First-principles data

Compound & Case & Functional & Remark & Total energy with respect to the AcBbA BcCaB configuration [meV per unit cell] & Distance from the top atomic plane of the lower layer to the bottom atomic plane of the upper layer [Å] \\
\hline
bilayer of α-In2Se3-type In2S3 (fourfold side down) on α-In2Se3-type In2S3 (fourfold side up) in AcBbA AbBcA stacking & -4% equibiaxial strain, bottom-up stacking notation, uppercase anions & r2SCAN+rVV10 & not checked against measurements; a layer's own planes slip at some shifts, so it may keep its form only by symmetry & 72.19 & 3.738 \\